Simulation summary

Calculations on a (100) slab of barium gold germanide BaAu$_{3}$Ge (space group I4mm, #107) (film thickness 4.7 Å) with GGA-PBEsol yield a surface energy of 0.7 J/m².
With GGA-PBEsol, we obtain for an Y-on-Hf substitution in a sheet of Hf$_{3}$S$_{4}$Se$_{2}$ (substituted fraction x = 1/12) (remark: doubtful) a substitution energy of 0.1 eV.
Calculations on a (0001) slab of 1T-Li$_{2}$NiO$_{2}$ (film thickness 9.9 Å) with HSE12s yield an ionization potential of 4.4 eV.
With GGA-PBEsol, we obtain for a neutral H interstitial defect in zirconium titanium vanadium nitride ZrTi$_{2}$VN$_{4}$ (space group F222, #22) (supercell size: 32 atoms) a density of states within about 0.4 eV of the Fermi level of 0.489 states/eV per atom, a net spin moment of the cell of 0.003 μB and a largest spin moment on one atom of 0.750 μB.
With HSE, we obtain for the barium palladium oxide BaPd$_{3}$O$_{4}$ (space group Pm$\bar{3}$n, #223) (remark: doubtful: it includes the strain energy of another functional's geometry) a formation energy of -1.1 eV per atom.
With rev-vdW-DF2, we obtain for GeBi2Se4 (space group R3m) a formation energy of -0.3 eV per atom.
With TASK, we obtain for Hf substituting for Ti in TiIrSi (space group Pnma) (12.5% Hf) a density of states within about 0.4 eV of the Fermi level of 0.556 states/eV per atom.
With vdW-DF2, we obtain for a neutral Pt-on-Co antisite in NbCo4Pt (space group F-43m) (24-atom cell, from the pure elements) (remark: doubtful: it includes the strain energy of another functional's geometry) a formation energy of 0.8 eV.
Calculations on a (11$\bar{2}$0) slab of CsLaSTe (space group R3m, #160) (film thickness 4.5 Å) with optB88-vdW yield an electron affinity of 2.4 eV.
Calculations on ordered VW$_{0.5}$Mo$_{0.5}$Te$_{4}$ (space group P3m1, #156) with rVV10 (remark: doubtful: the moment doesn't fit the electron count, so bands are partly filled on this k-mesh) yield a largest spin moment on one atom of 1.028 μB.
Calculations on intermetallic PtZn$_{4}$Co$_{4}$ (space group Cm, #8) with PET-OMat-S (machine-learned potential) yield a transverse speed of sound in a polycrystal of 2.127 km/s and an elastic Debye temperature of 305.0 K.
Calculations on a (100) slab of intermetallic ScMo$_{5}$ (space group Cmmm, #65) (film thickness 11.1 Å) with DFT-LDA yield a density of states within about 0.2 eV of the Fermi level of 0.843 states/eV per atom.
With DFT-LDA, we obtain for a neutral H interstitial defect in ordered In$_{0.75}$Al$_{0.25}$P (space group R$\bar{3}$m, #166) (32-atom cell, μ$_{i}$ = μ$_{i}$(pure element)) (remark: doubtful: it includes the strain energy of another functional's geometry) a formation energy of -0.1 eV.
With MS-PBEl, we obtain for a Hf-on-Ta substitution in intermetallic TaWMo$_{4}$Al$_{2}$ (space group R$\bar{3}$m, #166) (substituted fraction x = 1/4) (remark: doubtful: it includes the strain energy of another functional's geometry) a substitution energy of 0.4 eV.
Calculations on Mg$_{2}$Cd$_{4}$Hg$_{2}$AsTe$_{7}$ (space group P1, #1) (dopants on nearby sites) with r²SCAN yield a calculated widest gap near the Fermi level of 1.098 eV and a calculated gap between filled and empty levels of 0.000 eV.
Calculations on MnFe2Ni (space group P4mm) with GGA-PBEsol (remark: doubtful) yield a lowest optical phonon at the zone centre (negative if imaginary) of 166.7 cm⁻¹.
With GGA-PBEsol, we obtain for a neutral vacancy on the Al sublattice (next to 3 Cu and 3 Pt) in intermetallic Pt$_{2}$NiCuAl$_{6}$ (space group P3m1, #156) (supercell size: 30 atoms) a density of states within about 0.4 eV of the Fermi level of 0.245 states/eV per atom.
Calculations on the (10-10) surface of Ta2Co3Si (space group P63/mmc) (12.5 Å film) with r2SCAN+rVV10 yield a density of states within about 0.2 eV of the Fermi level of 1.010 states/eV per atom.
Calculations on Ca substituting for Zr (6-fold site) in Zr3AlC2 MAX phase (space group P63/mmc) (1 in 18) with HSE12s yield a density of states within about 0.4 eV of the Fermi level of 0.243 states/eV per atom.
Calculations on Sc2TiZnN (space group P4/mmm) with r²SCAN yield a lattice constant a of 4.367 Å, a lattice constant c of 4.142 Å, a density of 4.565 g/cm³, a mean distance to the nearest neighbour of 2.304 Å and a mean distance from Sc to its 2 nearest neighbours of 2.184 Å.
With rev-vdW-DF2, we obtain for a Ta-on-Ti substitution (site 2 of 2) in titanium vanadium carbide Ti$_{3}$VC$_{3}$ (space group Cmcm, #63) (substituted fraction x = 1/12) a density of states within about 0.4 eV of the Fermi level of 0.442 states/eV per atom.
With GGA-PBEsol, we obtain for a (010) slab of bismuth manganese selenide BiMnSe$_{3}$ (space group P2$_{1}$/m, #11) (film thickness 5.5 Å) a net magnetic moment of 0.7 μB per atom.
With GGA-PBEsol, we obtain for Fe6IrPtAl8 (space group I4/mmm) a volume of 12 Å³ per atom.
Calculations on the (100) surface of RbLiZnO2 (space group C2/m) (14.3 Å film) with GGA-PBEsol yield a surface energy of 0.6 J/m².